First-principles data

sphalerite-type CdTe, Cd-site Sb (SbCd), charge +1, atom: Cd with 4 Te at 2.82 to 2.89 Å, 4.7 Å from the defect by HSE06 ΔSCF on r2SCAN geometries (remark: such values missed their lab check, which had only other elements) => Cd 3d BE shift vs. pristine crystal 0.30 eV
wurtzite GaN in P63mc, Cd on Ga's site next to interstitial Be, charge +1, atom: Cd with 4 N at 2.17 to 2.30 Å, part of the defect by r2SCAN ΔSCF (remark: such values missed their lab check, which had only other elements) => Cd 3d binding energy minus that of cadmium substituting for gallium in charge state -1 1.05 eV, initial-state term of ΔE_B(Cd 3d) (reference: Cd on the Ga site, defect charge -1) 1.02 eV, final-state contribution to the Cd 3d core-level shift relative to Cd on the Ga site in charge state -1 0.03 eV